Computed values

[DD-r2SCAN] monoclinic hafnium(IV) oxide (space group P2₁/c), H–F complex (Hᵢ–F_O), O site with 3 Hf ligands, mean bond length 2.08 Å, net spin moment 1 μB when the charge is +1 and 0 μB when it is 0, metastable geometry at charge +1 (remark: one charge is never the lowest (negative U)): mass-weighted displacement ΔQ between the charge states (+1/0) = 3.79 amu^½ Å, largest displacement of an atom between the charge states (+1/0) = 0.86 Å
[HISS] diamond cubic elemental silicon, single vacancy (v_Si), total magnetic moment 1 μB for q = -1 and 0 μB for q = -2 (remark: the spin is unsure): mass-weighted displacement ΔQ between the charge states (-1/-2) = 6.48 amu^½ Å, largest displacement of an atom between the charge states (-1/-2) = 0.85 Å
[HISS] low quartz (silicon(IV) oxide), Pt at the Si position (Pt_Si), total magnetic moment 1 μB for q = -3 and 0 μB for q = -4 (remark: one charge is never the lowest (negative U); an unsure charge correction): mass-weighted displacement ΔQ between the charge states (-3/-4) = 4.63 amu^½ Å, largest displacement of an atom between the charge states (-3/-4) = 0.66 Å
[HSE06] 4H-SiC (space group P63mc), interstitial H next to interstitial N, net spin 1 μB at charge +1 and 0 μB at charge 0: mass-weighted displacement ΔQ between the charge states (+1/0) = 0.70 amu^½ Å, largest displacement of an atom between the charge states (+1/0) = 0.06 Å
[r2SCAN] beta-trisilicon tetranitride, H–P complex (Hᵢ–P_Si), total magnetic moment 0 μB for q = 0 and 1 μB for q = -1 (remark: it has rearranged away from the named sites; one charge is never the lowest (negative U)): mass-weighted displacement ΔQ between the charge states (0/-1) = 3.01 amu^½ Å, largest displacement of an atom between the charge states (0/-1) = 0.44 Å
[HSE06] wurtzite GaN (space group P63mc), Ge on Ga's site next to interstitial H, net spin 0 μB at charge +2 and 1 μB at charge +1, in a metastable form at charge +2 (remark: one charge is never the lowest (negative U); the pair isn't bound at some charges): mass-weighted displacement ΔQ between the charge states (+2/+1) = 5.39 amu^½ Å, largest displacement of an atom between the charge states (+2/+1) = 0.54 Å
[HISS] alpha-aluminum(III) oxide, Ir at the Al position (Ir_Al), total magnetic moment 1 μB for q = +1 and 0 μB for q = 0: mass-weighted displacement ΔQ between the charge states (+1/0) = 0.89 amu^½ Å, largest displacement of an atom between the charge states (+1/0) = 0.07 Å